First-principles data

V-doped 2H-WSe$_2$ (P63/mmc, 12.5% of W sites substituted, 2.0×10²¹ cm⁻³), bulk layered structure, periodically repeated neutral impurities, r2SCAN+rVV10 lattice of the pure host, spin-orbit coupling not included; r²SCAN on r²SCAN+rVV10 geometries (remark: not checked against measurements); mean energy of the minority-spin V d level in the conduction band above the valence band edge 1.94 eV; minority-spin V d conduction-band level bottom above the VBM 1.39 eV; top of the minority-spin V d level in the conduction band above the valence band edge 2.67 eV; occupied fraction of the V d-derived minority-spin level inside the conduction band 0.0 %; V site projection of the spin-minority V d-derived conduction-band state 40 %